DFT results

r²SCAN+rVV10 predicts that WSe₂ (P6₃/mmc) (2H polytype, [101̄0] uniaxial tension, all other stress components zero) has a d_min(W–Se) at peak stress (neighbor pairs of the unstrained lattice) of 2.52 angstrom and a length of the longest original W–Se bond at the stress maximum of 2.90 angstrom.